formula, space group, system, functional, remark, result
CdIn3AsTe4, P1, -, r²SCAN, -, magnetic moment 0.0 μB/atom
Na2CaP4O12, P4/nbm, -, PBE0, -, formation energy -2.5 eV/atom
Rh3YSi2, "Imma, No. 74", -, isotropic Eliashberg theory in r2SCAN, -, superconducting temperature by isotropic Eliashberg theory 0.0 K
SnZr3C, "Cmcm, No. 63", (023) slab, r²SCAN, -, surface energy 1.8 J/m2
MoLaO4, "P21/c, No. 14", -, r2SCANh, -, computed band gap 1.3 eV
NiV8, "I4/mmm, No. 139", "(411) slab, no spin", r²SCAN, -, work function 4.3 eV
Y2SiI2, "R-3m, No. 166", -, r2SCAN+D4, -, computed band gap 0.3 eV
Gd2Fe12P7, Pm, (112) surface, r²SCAN, -, surface energy 1.5 J/m2
BeCaTe2, "I-42d, No. 122", (211) slab, r²SCAN, perhaps lowered by a distortion, surface energy 0.3 J/m2
Zn2Si3O8, "P4332, No. 212", -, r²SCAN, -, formation energy -2.5 eV/atom
CdHg3Te4, "P-43m, No. 215", (100) slab, r2SCAN+rVV10, -, ionization potential 5.4 eV
Sc2S3, Fddd, -, Boltzmann equation in the hybrid HSE06, -, "share of the lattice thermal conductivity that is tunnelling between modes at 300 K by the Boltzmann equation in HSE06 7.21 %; ratio of the lattice thermal conductivity in HSE06 at 300 K in the best direction to that in the worst 1.07; lattice thermal conductivity in HSE06 at 300 K in the worst direction 4.99 W/(m K); mean width of the phonons, as a share of their frequency, in HSE06 at 300 K 1.2 %; mean lattice thermal conductivity at 300 K by the Boltzmann equation in HSE06 5.16 W/(m K)"
SeO2, P42/mbc, (301) surface, r2SCAN+rVV10, -, surface energy 0.4 J/m2
Al2Ir3Pr, "P6/mmm, No. 191", -, r²SCAN, -, density 12.32 g/cm³; energy above competing phases 31 meV/atom; states at Fermi level 0.54 per eV per atom
CaFe2O4, Pnma, -, r²SCAN, -, volume 11 Å³/atom
Pt2Sc, "I41/amd, No. 141", (114) slab, r²SCAN, -, work function 4.2 eV